Q: What does py-sc-fermi, on r2SCAN's energies with HSE06's band edges give for lithium zinc orthogermanate in Pc?
A: The common logarithm of the dissolved donor density ND in atoms per cubic centimetre is 13.6.